1. ZnMnFeO4 (C2/c): r2SCAN+U theoretical least direct gap 1.21 eV
2. L21 Rh2MnAl: r2SCAN+rVV10 largest atomic moment 3.86 μB, magnetisation 0.00 T, size of the spin polarisation at Fermi level 0.0 %, lead of parallel spins over the best other order -18 meV per magnetic atom
3. BaOs2O6 (Amm2): r2SCAN linear response, Monte Carlo Néel temperature by linear response 848 K
4. pyrite-type rhodium ditelluride: PBE bulk modulus 97 GPa
5. NaMnOF (P3m1): r2SCAN+U theoretical band gap 1.97 eV
6. orthorhombic Cs3(OH)3·2H2O (#44): HSE06 theoretical band gap 5.46 eV
7. orthorhombic TaRuSi (#62): PBE density 11.57 g/cm³, energy above competing phases -112 meV/atom, cohesive energy 7.14 eV/atom, states at Fermi level 0.71 per eV per atom
8. orthorhombic ordered K0.5Na0.5CrO2 (#74): r2SCAN largest atomic moment 2.56 μB, magnetisation 0.79 T, lead of parallel spins over the best other order 1 meV per magnetic atom